Compound & Space group & Functional & Computed band gap [eV] \\
\hline
zinc hafnium oxide ZnHfO$_{3}$ & #161 & TASK & 5.42 \\